With HSE06+D3(BJ), we obtain for HfZrPtS6 in P3m1 (on the lattice of HfTiPtS6) a calculated band-gap energy of 1.1 eV.
Calculations on Ag2AlBiSe4 in C2/m with DFT-r2SCAN yield a calculated band-gap energy of 0.2 eV.
With PBEsol+DMFT, we obtain for L10 FeNi (+2.4% uniaxial strain along [001], other dimensions held) a calculated band-gap energy of 0.0 eV.
Calculations on Ruddlesden–Popper O7Sr3V2 (at 1.5 GPa) with DFT-PBEsol yield a calculated band-gap energy of 0.0 eV.
With DFT-HSE06, we obtain for Co4NiSi5 in P4/m a calculated band-gap energy of 0.0 eV.
With DFT-PBEsol, we obtain for NbSi2Zr3 in Cmcm a calculated band-gap energy of 0.0 eV.
Calculations on Cr2Cu2Pb2S5Te in Pm with SCAN+rVV10 yield a calculated band-gap energy of 0.2 eV.
With DFT (LDA), we obtain for Co8Ge in I4/mmm a calculated band-gap energy of 0.0 eV.
With DFT-r2SCAN, we obtain for Fr3RbNa2BiAs in P3m1 (remark: doubtful: the gap is so narrow that the bands may be crossed or inverted) a calculated band-gap energy of 0.1 eV.
Calculations on carbon diselenide in Pa-3 with SCAN+rVV10 yield a calculated band-gap energy of 2.6 eV.
With GLLB-SC, we obtain for a sheet of WMoS3Te (+1.6% biaxial strain in its plane) a calculated band-gap energy of 1.5 eV.
Calculations on As2Sb2Se3Te3 in R3m with HSE12 yield a calculated band-gap energy of 0.5 eV.
Calculations on Mo5Ti3 in P4/mmm (-1.2% biaxial strain in the (110) plane) with HSE03 yield a calculated band-gap energy of 0.0 eV.
Calculations on AlCuOSe in P4/nmm (at 2 GPa) with M11-L yield a calculated band-gap energy of 0.4 eV.
With PBE0, we obtain for cobalt thiogallate in I-4 (spins up-up-down) a calculated band-gap energy of 3.5 eV.
Calculations on BGa2N3 in Imm2 (at 5 GPa) with evGW@r²SCAN yield a calculated band-gap energy of 4.4 eV.
Calculations on C2SeSn4Te in P-6m2 (at 3 GPa) with HISS yield a calculated band-gap energy of 0.0 eV.
With DFT (LDA), we obtain for MnNi5RhTa in Pmmm (+1.6% uniaxial strain along [010]) a calculated band-gap energy of 0.0 eV.
Calculations on AgF6Na2Tl in R3 with DFT-HSE06 yield a calculated band-gap energy of 3.0 eV.
With HISS, we obtain for Al4RhScSn in P4/mmm (-0.5% biaxial strain in the (100) plane) a calculated band-gap energy of 0.0 eV.
With PBEsol+DMFT, we obtain for O8Ti5Zr in Cmmm a calculated band-gap energy of 0.0 eV.
With r²SCAN+rVV10, we obtain for HfZrSe2Te2 in P-3m1 a calculated band-gap energy of 0.0 eV.
Calculations on Ge6SnTe8 in R-3 with r²SCAN50 (remark: doubtful) yield a calculated band-gap energy of 1.8 eV.
With DFT-HSE06, we obtain for Cd2Hg3Te5 in I-4m2 a calculated band-gap energy of 0.5 eV.